Simulation summary

Compound, System, Method, Remark, "N 1s binding energy (referenced to the vacuum level of the adsorbate-free surface, calibrated to one measured line) [eV]", XPS chemical shift of N 1s from the substrate component [eV], Initial-state contribution to the substrate-referenced nitrogen 1s binding-energy shift [eV], ΔBE_final(N 1s) vs. substrate peak [eV]
pristine AlN(10-10), "surface N atom (bonded to 3 Al, and to Si of the adsorbate; 0.2 Å above the adsorbate-free surface's top heavy atom) beside reacted SiHCl3 (split into Cl2HSi (on Al and N) and Cl (on Al)), coverage 1.08 per nm²", r2SCAN ΔSCF on r2SCAN+rVV10 geometries, "its lab check passed, but had no case like this; other products may be lower", 402.50, 1.39, 1.19, 0.20